Computed values

## BaGdAgPo3 in Cmcm, #63
r2SCAN+rVV10 results
quadrupole coupling size (Gd): 95.1 MHz
highest NQR line (Gd): 52.3 MHz
field gradient Vzz (Ag): 1.50 ×10²¹ V/m²
field gradient's asymmetry (Ag): 0.89